compound & symmetry & system & method & remark & result \\
\hline
RuIr3O8 & Immm & 193Ir Mössbauer spectrum & r²SCAN & - & ⟨δ⟩ relative to Ir metal -0.85 mm/s \\
Zr6RuZn & I4/mmm & - & r²SCAN & - & Zn NQCC (absolute value) 8.60 MHz; frequency of the uppermost Zn NQR line 2.58 MHz \\
SrAu4Al & Cmcm & - & r²SCAN & - & average net Bader charge per Sr atom 1.44 e; average net Bader charge per Au atom -0.83 e; average net Bader charge per Al atom 1.88 e \\
ordered Na1.5Li0.5Te & P-4m2 & - & r²SCAN+rVV10 & - & enthalpy of formation -1.09 eV per atom \\
MgNi5Al6 & Cmmm & - & r²SCAN & - & PDOS(E_F) of nickel 3d orbitals per eV per atom of Ni 0.34; PDOS(E_F) of aluminum 3p orbitals per eV per atom of Al 0.21 \\
C12H12CoN10O2S2 & P21/c & - & r²SCAN+rVV10 & - & atomic volume 10.8 Å³/atom \\
Sc7Pt2Se2 & Imm2 & - & r²SCAN & metallic, and in good metals electrons carry most of the heat & B/G 2.15; longitudinal sound velocity 4.80 km/s; transverse sound velocity 2.57 km/s; average sound velocity 2.87 km/s; characteristic Debye temperature Θ 312 K; minimum lattice contribution to the thermal conductivity 0.73 W m⁻¹ K⁻¹ \\
CoMn2Ti3(PO4)6 & P1 & - & r²SCAN+U & - & electric field gradient V_zz at Co 9.99 ×10²¹ V/m²; asymmetry parameter of the electric field gradient at Co 0.30; Co NQCC (absolute value) 101 MHz; frequency of the uppermost Co NQR line 21.5 MHz \\
LaPdAuSi2 & I-4m2 & - & r²SCAN & metallic, and in good metals electrons carry most of the heat & B/G 2.13; longitudinal sound velocity 4.79 km/s; transverse sound velocity 2.58 km/s; average sound velocity 2.88 km/s; characteristic Debye temperature Θ 322 K; minimum lattice contribution to the thermal conductivity 0.78 W m⁻¹ K⁻¹ \\
CsBaInF6 & Imma & - & r²SCAN & - & atomic volume 20.6 Å³/atom \\
NpNiSi3 & I4mm & - & r²SCAN & - & atomic volume 15.8 Å³/atom \\
Li2MnVF6 & R3 & - & r²SCAN+U & - & electron DOS mass m_de 0.39 m₀; N_c at 300 K 6.1e+18 per cm³; E(next same-spin CB) − E(lowest CB) 2.36 eV; opposite-spin CB edge relative to the overall CB minimum 0.28 eV; m_h* (DOS) 45 m₀; valence-band effective DOS at 300 K 7.5e+21 per cm³ \\